Calculated properties

According to HSE06, interstitial Pd in ZrO2 in Pca21 (with the pure elements as reservoirs) (remark: a lower state may be missing; a hybrid suits this metal reservoir poorly; not checked against measurements) has a formation energy with Fermi level in mid gap of 4.69 eV, a most stable charge with Fermi level in mid gap of 1 e, a formation energy with Fermi level at valence band top (charge +4) of -3.21 eV, a formation energy with Fermi level at valence band top (charge +2) of -0.59 eV, a formation energy with Fermi level at valence band top (charge +1) of 1.93 eV and a formation energy with Fermi level at valence band top (charge 0) of 4.89 eV. According to HSE06, As on Ga's site in zinc-blende GaSb in F-43m (with the pure elements as reservoirs) (remark: an unsure finite-size correction; not checked against measurements) has a formation energy with Fermi level in mid gap of 1.94 eV, a most stable charge with Fermi level in mid gap of 1 e, a formation energy with Fermi level at valence band top (charge +2) of 1.41 eV, a formation energy with Fermi level at valence band top (charge +1) of 1.50 eV and a formation energy with Fermi level at valence band top (charge 0) of 1.94 eV. At the HSE06 level, a zirconium atom occupying an indium lattice site (ZrIn) in indium gallium zinc oxide (ZnInGaO4) in R3m, #160 (atoms exchanged with reservoirs of the pure elements) (remark: a hybrid suits this metal reservoir poorly; not checked against measurements) shows a formation energy with Fermi level in mid gap of -6.10 eV, a most stable charge with Fermi level in mid gap of 1 e and a formation energy with Fermi level at valence band top (charge +1) of -7.62 eV. At the r2SCAN with HSE06 band edges level, a scandium atom occupying a lanthanum lattice site (ScLa) in A-lanthanum oxide (atoms exchanged with reservoirs of the pure elements) (remark: not checked against measurements) shows a formation energy with Fermi level in mid gap of 0.39 eV and a most stable charge with Fermi level in mid gap of 0.00 e. At the r2SCAN with HSE06 band edges level, interstitial Cl in Cu2O in Pn-3m (with the pure elements as reservoirs) (remark: a lower state may be missing; not checked against measurements) shows a formation energy with Fermi level in mid gap of 0.68 eV and a most stable charge with Fermi level in mid gap of 0.00 e. At the rev-vdW-DF2 with HSE06 band edges level, aluminum at an interstitial site (Al_i) in α-arsenic triselenide (atoms exchanged with reservoirs of the pure elements) (remark: a lower state may be missing; not checked against measurements) shows a formation energy with Fermi level in mid gap of -0.02 eV and a most stable charge with Fermi level in mid gap of 1 e. According to r2SCAN+rVV10 with HSE06 band edges, manganese at an interstitial site (Mn_i) in 2H-molybdenum disulfide in P6_3/mmc, #194 (atoms exchanged with reservoirs of the pure elements) (remark: a lower state may be missing; not checked against measurements) has a formation energy with Fermi level in mid gap of 0.49 eV and a most stable charge with Fermi level in mid gap of 2 e. According to rev-vdW-DF2 with HSE06 band edges, interstitial P in β-MoSi2 in P6222 (with the pure elements as reservoirs) (remark: an unsure finite-size correction; a lower state may be missing; not checked against measurements) has a formation energy with Fermi level in mid gap of 6.77 eV and a most stable charge with Fermi level in mid gap of -1 e. At the rev-vdW-DF2 with HSE06 band edges level, magnesium at an interstitial site (Mg_i) in cubic ceria (atoms exchanged with reservoirs of the pure elements) (remark: a lower state may be missing; not checked against measurements) shows a formation energy with Fermi level in mid gap of -1.36 eV and a most stable charge with Fermi level in mid gap of 2 e. At the rev-vdW-DF2 with HSE06 band edges level, W on Ga's site in alpha-Ga2O3 in R-3c (with the pure elements as reservoirs) (remark: not checked against measurements) shows a formation energy with Fermi level in mid gap of -0.92 eV and a most stable charge with Fermi level in mid gap of 3 e. At the r2SCAN+rVV10 with HSE06 band edges level, interstitial Ru in ZnTe in F-43m (with the pure elements as reservoirs) (remark: a lower state may be missing; not checked against measurements) shows a formation energy with Fermi level in mid gap of 2.93 eV and a most stable charge with Fermi level in mid gap of 0.00 e. According to HSE06, Br on O's site in rutile SnO2 in P42/mnm (with the pure elements as reservoirs) (remark: not checked against measurements) has a formation energy with Fermi level in mid gap of 4.00 eV, a most stable charge with Fermi level in mid gap of 1 e and a formation energy with Fermi level at valence band top (charge +1) of 2.57 eV.